Computed values

When Ba4As2O in I4mm, no. 107 is calculated with MACE-MPA-0 (machine-learned potential), the formation enthalpy is -1.53 eV per atom. When SnScY in P4/nmm, no. 129 is calculated with BEEF-vdW (remark: doubtful: it includes the strain energy of another functional's geometry), the formation enthalpy is -0.62 eV per atom. We ran DFT-LDA on ZrCu6Ga6 in Immm (remark: doubtful: it includes the strain energy of another functional's geometry) and found that its formation enthalpy is -0.29 eV per atom. We ran r²SCAN+rVV10 on Pb4CdSeS2Te2 in C2/m (remark: doubtful: it includes the strain energy of another functional's geometry) and found that its formation enthalpy is -0.59 eV per atom.